{"compound": "YCuMgS3", "space_group": "Cmcm, no. 63", "method": "r²SCAN+rVV10", "volume [Å³/atom]": 18}
{"compound": "LiH6AsO6", "space_group": "R3, no. 146", "system": "compare: mixture", "method": "DFT (LDA)", "volume in LDA [Å³ per atom]": 6.76, "formation energy in LDA [eV per atom]": -1.486}